Calculated properties

* Hf2In4Ga [P4/mbm]: DFT (LDA) electronic DOS in a window of about ±0.4 eV centered on the Fermi energy 0.479 states/eV per atom
* orthorhombic Sc$_3$CuO [Cmcm], neutral vacant Cu site (Va$_{\mathrm{Cu}}$), supercell size: 30 atoms: DFT-r2SCAN electronic DOS in a window of about ±0.4 eV centered on the Fermi energy 0.789 states/eV per atom
* tetragonal La$_5$Pd$_2$Au [I4/mcm], neutral vacant La site (Va$_{\mathrm{La}}$) (12-fold site), supercell size: 32 atoms: r2SCAN+SOC electronic DOS in a window of about ±0.4 eV centered on the Fermi energy 1.077 states/eV per atom
* Ru2Rh3CoAl6 [I4/mmm], neutral Ru-on-Al antisite (next to 2 Co, 4 Rh and 2 Ru), 24-atom cell: DFT-HSE06 electronic DOS in a window of about ±0.4 eV centered on the Fermi energy 0.237 states/eV per atom, spin polarization ratio near the Fermi energy 3.53 %, maximum local spin moment 1.753 μ_B
* hexagonal Sr$_2$Au$_3$Ga$_6$ [P$\bar{6}$2m]: HISS electronic DOS in a window of about ±0.4 eV centered on the Fermi energy 0.329 states/eV per atom
* Zr3GeN2 [P63/mmc]: r2SCAN+SOC electronic DOS in a window of about ±0.4 eV centered on the Fermi energy 0.329 states/eV per atom
* La2Rh3Zn [R-3m], neutral La-on-Rh antisite, 24-atom cell: DFT-PBEsol electronic DOS in a window of about ±0.4 eV centered on the Fermi energy 0.586 states/eV per atom
* BaIrPtO6 [P312]: DFT (LDA) electronic DOS in a window of about ±0.4 eV centered on the Fermi energy 0.590 states/eV per atom, spin polarization ratio near the Fermi energy -3.59 %, maximum local spin moment 0.970 μ_B
* cubic NpCo$_2$ [Fd$\bar{3}$m], neutral vacant Np site (Va$_{\mathrm{Np}}$), supercell size: 24 atoms: DFT-r2SCAN (remark: doubtful) electronic DOS in a window of about ±0.4 eV centered on the Fermi energy 1.336 states/eV per atom, spin polarization ratio near the Fermi energy 69.64 %, net magnetic moment of the simulation cell (spin only) 10.2 μ_B, maximum local spin moment 3.803 μ_B
* orthorhombic Zr$_3$GaO [Cmcm]: DFT (LDA) electronic DOS in a window of about ±0.4 eV centered on the Fermi energy 0.610 states/eV per atom
* Mn2CoGe [F-43m], Mg substituting for Co, 1 in 8: DFT-r2SCAN (remark: doubtful: the run may have ended in a false, metastable or unconverged electronic or spin state) electronic DOS in a window of about ±0.4 eV centered on the Fermi energy 0.515 states/eV per atom, spin polarization ratio near the Fermi energy -31.74 %, net magnetic moment of the simulation cell (spin only) 66.81 μ_B, maximum local spin moment 3.855 μ_B
* rhombohedral La$_8$As$_4$PSe$_3$ [R$\bar{3}$m], Y replacing La (Y$_{\mathrm{La}}$) (next to 3 As and 3 Se), 1 in every 16 substituted: r2SCAN+D3(BJ)-ATM+SOC electronic DOS in a window of about ±0.4 eV centered on the Fermi energy 0.344 states/eV per atom